Calculated properties

[DFT (PBE)] V6GeSi [Pm-3], neutral Si vacancy, 32-atom cell: mean outward shift of the defect site's first shell of neighbours = 0.049 Å, largest shift of a host atom = 0.066 Å
[BLYP] LiGaSSe [Pmn21]: hole mass (harmonic mean over directions) = 0.834 m_e